First-principles data

compound & case & theory & remark & result \\
\hline
baddeleyite-type HfO$_2$ & As$_{\mathrm{O}}$ center, at the O site with 4 Hf neighbors (average distance 2.20 Å), spin moment 0 μB in the +3 charge state and 1 μB in the +2 charge state, with the +2 charge state in a metastable structure & DD-r2SCAN & it has rearranged away from the named sites; one charge is never the lowest (negative U); the host also self-traps holes; such barriers missed their lab check, and real ones can be far lower & classical h⁺ capture barrier (CCD curve crossing, q$_{initial}$ = +2) 0.97 eV; Marcus barrier height for hole trapping at the defect with charge +2 0.78 eV \\
β-Si$_3$N$_4$ & substitutional vanadium on the silicon site, μ$_{tot}$(q = +1) = 0 μB, μ$_{tot}$(q = 0) = 1 μB & r2SCAN meta-GGA & such barriers missed their lab check, and real ones can be far lower & classical h⁺ capture barrier (CCD curve crossing, q$_{initial}$ = 0) 0.04 eV; Marcus barrier height for hole trapping at the defect with charge 0 0.04 eV \\